Calculated properties

At the r2SCAN level, Ag2YBa in No. 123 shows a reflectance dip wavelength of 630 nm and a dip reflectance of 30 %.